Simulation summary

[r2SCAN] Th₅GeAs₄(105) slab (space group No. 71): E_surf = 0.89 J/m²
[r2SCAN] Y2NiZnSi2 (space group Pmm2): D_calc = 5.23 g/cc, formation energy ΔEcp relative to the most competing phases = 7 meV atom⁻¹, E_coh = 4.73 eV atom⁻¹, N(EF) = 0.52 per eV per atom
[r2SCAN] Be2SnSiP4 (space group I-4): D_calc = 3.29 g/cc, formation energy ΔEcp relative to the most competing phases = 18 meV atom⁻¹, E_coh = 3.99 eV atom⁻¹
[r2SCAN] Ti₅C₄N (space group No. 166): incompressibility = 269 GPa
[r2SCAN] In₂IrLa (space group No. 57): modulus of elasticity in shear = 30 GPa, Young's modulus (Y) = 80 GPa
[Boltzmann equation in r²SCAN+rVV10] Ba3CeSe7 (space group Imm2): relative coherence contribution to the lattice thermal conductivity at 300 K (BTE, r2SCAN) = 9.55 %, r2SCAN Boltzmann-transport lattice thermal conductivity anisotropy (highest/lowest direction) at 300 K = 1.46, worst-direction phonon thermal conductivity kph at 300 K (Boltzmann transport, r2SCAN) = 1.13 W m-1 K-1, ⟨Γ/ω⟩ (phonon BTE, r2SCAN, 300 K) = 1.91 %, average κL at 300 K (BTE, r2SCAN) = 1.36 W m-1 K-1
[a fit to the RPA's screening (on r²SCAN's bands)] AgLaOTe (space group No. 129): screening wavenumber = 1.30 Å⁻¹
[G0W0@r²SCAN] CuZr₄P (space group No. 124): excited-electron lifetime at 2 eV from one-shot GW = 5.0 fs, hot-electron inelastic mean free path at 2 eV calculated with G0W0 = 1.6 nm, hot-electron inelastic mean free path at 5 eV calculated with G0W0 = 0.3 nm, G0W0 hole lifetime at 2 eV = 2.3 fs, G0W0 hole inelastic mean free path at 2 eV = 0.6 nm